Computed values

| formula | case | method | remark | result |
|---|---|---|---|---|
| bare TiN(100) | reaction MoCl5 → MoCl4* + Cl* at a full inhibitor layer of pivalic acid (bound by tBuCOOH → C5H9O2* + ½ H2; 3.9 per nm²), 1.78 nm² cell, gas at 10 Pa | transition-state theory on rev-vdW-DF2//r2SCAN+rVV10 | not checked against measurements; an unconfirmed saddle; each molecule is taken to wait as the bound ion; the adsorbed precursor is ionized, so this holds only at about one per cell; the reference layer relaxed to a lower form; with estimated vibrations | Arrhenius activation energy of the reaction from the adsorbed state at 400 °C 1.80 eV; log10 k_fwd (k_fwd in s⁻¹, adsorbed reactant) at 400 °C -2.7; log10 of the forward rate per site in s⁻¹ at 400 °C, ignoring the reverse reaction -7.3 |
| clean Mo(110) | reaction Ru(tmm)(CO)3 → Ru(tmm)(CO)2* + CO* (Ru(tmm)(CO)3 = tricarbonyl(trimethylenemethane)ruthenium) at a full inhibitor layer of butanal (bound by butanal → C4H7O* + ½ H2; 5.9 per nm²), less one molecule per cell,, surface cell area 1.54 nm², p = 10 Pa | transition-state theory on rev-vdW-DF2//r2SCAN+rVV10 | not checked against measurements; from a constrained structure, not a true saddle; the inhibitors move aside, over an unknown barrier; the top may be a constrained point on the way into the layer; with estimated vibrations | Arrhenius activation energy of the reaction from the adsorbed state at 250 °C 2.08 eV; log10 k_fwd (k_fwd in s⁻¹, adsorbed reactant) at 250 °C -9.1; base-10 logarithm of the reactive sticking coefficient, 250 °C -24.9 |
| (2×1)-reconstructed Si(100) with each dimer capped by one OH and one H (OH groups all on the same side of the row) | reaction O-H* + SiMe3(NMe2) → O-SiMe3* + HNMe2 (SiMe3(NMe2) = (dimethylamino)trimethylsilane), surface cell area 1.18 nm², p = 10 Pa | transition-state theory on ωB97M-V//r2SCAN+rVV10 | r2SCAN+rVV10 missed its lab check on sticking probabilities | Arrhenius activation energy of the reaction from the adsorbed state at 250 °C 0.57 eV; log10 k_fwd (k_fwd in s⁻¹, adsorbed reactant) at 250 °C 5.9; log10 of the reverse rate constant in s⁻¹ at 250 °C -0.7; base-10 logarithm of the reactive sticking coefficient, 250 °C -5.3 |
| a-Al2O3 (7.2 OH/nm²) | reaction O-H* + TiCl4 → O-TiCl3* + HCl, surface cell area 1.11 nm², p = 10 Pa | transition-state theory on ωB97M-V//r2SCAN+rVV10 | r2SCAN+rVV10 missed its lab check on sticking probabilities; one patch of a glass that a learned potential made; other bonds change too; the slab has a lower form; with estimated vibrations | Arrhenius activation energy of the reaction from the adsorbed state at 250 °C 0.57 eV; log10 k_fwd (k_fwd in s⁻¹, adsorbed reactant) at 250 °C 6.6; log10 of the reverse rate constant in s⁻¹ at 250 °C 9.2; base-10 logarithm of the reactive sticking coefficient, 250 °C 0.0 |
| clean W(110) | reaction HfCpCl3 → Hf(C5H5)Cl2* + Cl* (HfCpCl3 = trichloro(cyclopentadienyl)hafnium) at a full inhibitor layer of butanethiol (bound by BuSH → C4H9* + S* + ½ H2; 2.7 per nm²), less one molecule per cell,, surface cell area 1.48 nm², p = 10 Pa | transition-state theory on optB88-vdW//r2SCAN+rVV10 | not checked against measurements; with estimated vibrations | Arrhenius activation energy of the reaction from the adsorbed state at 250 °C 0.37 eV; log10 k_fwd (k_fwd in s⁻¹, adsorbed reactant) at 250 °C 9.5; log10 of the reverse rate constant in s⁻¹ at 250 °C 9.1; log10 of the forward rate per site in s⁻¹ at 250 °C, ignoring the reverse reaction 4.1 |
| amorphous Si3N4 with 4.3 NH2 and 4.3 NH per nm² | reaction [C2F3O2]* + Mo(CO)6 → [C2F3O2]Mo(CO)5* + CO at a full inhibitor layer of CF3COOH (bound by CF3COOH + NH2* → C2O2F3* + NH3; 3.4 per nm²), less one molecule per cell,, 1.16 nm² cell, gas at 10 Pa | transition-state theory on optB88-vdW//r2SCAN+rVV10 | not checked against measurements; its edge-sharing tetrahedra may be unusually reactive; one patch of a glass that a learned potential made; the slab has a lower form; with estimated vibrations | Arrhenius activation energy of the reaction from the adsorbed state at 250 °C 1.47 eV; log10 k_fwd (k_fwd in s⁻¹, adsorbed reactant) at 250 °C -1.3; log10 of the reverse rate constant in s⁻¹ at 250 °C 7.7; Ea,des of the gaseous product at 250 °C (Arrhenius) 0.21 eV; log10 k_des (k_des in s⁻¹) for the gaseous product at 250 °C 12.3; base-10 logarithm of the reactive sticking coefficient, 250 °C -10.7 |
| clean Ru(0001) | reaction WCl5 → WCl3* + Cl* + Cl* (in which further bonds part too), surface cell area 1.01 nm², p = 10 Pa | transition-state theory on r2SCAN+rVV10 | this method missed its lab check on sticking probabilities | Arrhenius activation energy of the reaction from the adsorbed state at 250 °C 0.18 eV; lg(A/s⁻¹) for the forward reaction of the adsorbed reactant, T = 250 °C 12.8; log10 k_fwd (k_fwd in s⁻¹, adsorbed reactant) at 250 °C 11.0; base-10 logarithm of the reactive sticking coefficient, 250 °C 0.0 |
| clean Cu(111) | reaction Hf(NMe2)4 → C8H23HfN4* + H* (by C-H scission; Hf(NMe2)4 = tetrakis(dimethylamido)hafnium) at a full inhibitor layer of CF3COOH (bound by CF3COOH → C2O2F3* + ½ H2; 6.1 per nm²), less one molecule per cell,, surface cell area 1.48 nm², p = 10 Pa | transition-state theory on rev-vdW-DF2//r2SCAN+rVV10 | not checked against measurements; with estimated vibrations | Arrhenius activation energy of the reaction from the adsorbed state at 250 °C 0.52 eV; log10 k_fwd (k_fwd in s⁻¹, adsorbed reactant) at 250 °C 8.1; log10 of the reverse rate constant in s⁻¹ at 250 °C 3.2; base-10 logarithm of the reactive sticking coefficient, 250 °C -7.6 |
| hydroxylated monoclinic ZrO2 (-111) surface with a bridging OH density of 4.5 nm⁻² | reaction O-H* + Ru(tmm)(CO)3 → O-Ru(CO)3(tmm·H)* (Ru(tmm)(CO)3 = tricarbonyl(trimethylenemethane)ruthenium) at a full inhibitor layer of trimethoxy(propyl)silane (bound by Si(nPr)(OMe)3 + H* → SiC5H13O2* + CH4O; 2.3 per nm²), surface cell area 1.33 nm², p = 10 Pa | transition-state theory on ωB97M-V//r2SCAN+rVV10 | not checked against measurements; from a constrained structure, not a true saddle; with estimated vibrations | Arrhenius activation energy of the reaction from the adsorbed state at 250 °C 3.72 eV; log10 k_fwd (k_fwd in s⁻¹, adsorbed reactant) at 250 °C -22.6; base-10 logarithm of the reactive sticking coefficient, 250 °C -35.9 |
| a-SiO2 (4.1 OH/nm²) | reaction [CH2O3S]H* + RuO4 → [CH2O3S]ORuO2(OH)* at a full inhibitor layer of methanesulfonic acid (bound by MeSO3H + OH* → CH3SO3* + H2O; 3.4 per nm²), less one molecule per cell,, surface cell area 1.45 nm², p = 10 Pa | transition-state theory on ωB97M-V//r2SCAN+rVV10 | not checked against measurements; an unconfirmed saddle; one patch of a glass that a learned potential made; the slab has a lower form; with estimated vibrations | Arrhenius activation energy of the reaction from the adsorbed state at 250 °C 1.41 eV; log10 k_fwd (k_fwd in s⁻¹, adsorbed reactant) at 250 °C -2.0; log10 of the reverse rate constant in s⁻¹ at 250 °C -15.5; base-10 logarithm of the reactive sticking coefficient, 250 °C -12.9 |
| amorphous HfO2 with 6.7 OH per nm² | reaction O-H* + MoO2Cl2 → O-MoO2Cl* + HCl at a full inhibitor layer of acetylacetone (enol) (bound by Hacac + OH* → C5H7O2* + H2O; 3.3 per nm²), less one molecule per cell,, 1.19 nm² cell, gas at 10 Pa | transition-state theory on ωB97M-V//r2SCAN+rVV10 | not checked against measurements; from a constrained structure, not a true saddle; one patch of a glass that a learned potential made; the products lie above the transition state; with estimated vibrations | Arrhenius activation energy of the reaction from the adsorbed state at 400 °C 0.56 eV; log10 k_fwd (k_fwd in s⁻¹, adsorbed reactant) at 400 °C 9.0; base-10 logarithm of the reactive sticking coefficient, 400 °C -0.1 |
| a-InGaZnO4 (6.9 OH/nm²) | reaction [C4H9S]* + MoO2Cl2 → Cl* + [C4H9S]MoO2Cl at a full inhibitor layer of butanethiol (bound by BuSH + OH* → C4H9S* + H2O; 5.2 per nm²), surface cell area 1.16 nm², p = 10 Pa | transition-state theory on HSE06-D3(BJ)//r2SCAN+rVV10 | not checked against measurements; from a constrained structure, not a true saddle; one patch of a glass that a learned potential made; the slab has a lower form; the top may be a constrained point on the way into the layer; with estimated vibrations | Arrhenius activation energy of the reaction from the adsorbed state at 400 °C 0.34 eV; log10 k_fwd (k_fwd in s⁻¹, adsorbed reactant) at 400 °C 9.7; log10 of the reverse rate constant in s⁻¹ at 400 °C 7.9; base-10 logarithm of the reactive sticking coefficient, 400 °C -4.1 |
| amorphous Ta2O5 with 4.7 OH per nm² | reaction O-H* + Ru(EtCp)2 → O-Ru(EtCp)* + EtCpH (Ru(EtCp)2 = bis(ethylcyclopentadienyl)ruthenium), 1.27 nm² cell, gas at 10 Pa | transition-state theory on ωB97M-V//r2SCAN+rVV10 | r2SCAN+rVV10 missed its lab check on sticking probabilities; one patch of a glass that a learned potential made; the slab has a lower form | Arrhenius activation energy of the reaction from the adsorbed state at 250 °C 1.70 eV; log10 k_fwd (k_fwd in s⁻¹, adsorbed reactant) at 250 °C -4.8; log10 of the reverse rate constant in s⁻¹ at 250 °C 11.1; base-10 logarithm of the reactive sticking coefficient, 250 °C -9.6 |
| a-TiO2 (4.1 OH/nm²) | reaction O-H* + TiCl4 → O-TiCl3* + HCl, surface cell area 1.46 nm², p = 10 Pa | transition-state theory on optB88-vdW//r2SCAN+rVV10 | r2SCAN+rVV10 missed its lab check on sticking probabilities; a higher saddle may lie on the way; one patch of a glass that a learned potential made; the adsorbed molecule has a nearly broken bond | Arrhenius activation energy of the reaction from the adsorbed state at 250 °C 0.30 eV; log10 k_fwd (k_fwd in s⁻¹, adsorbed reactant) at 250 °C 10.2 |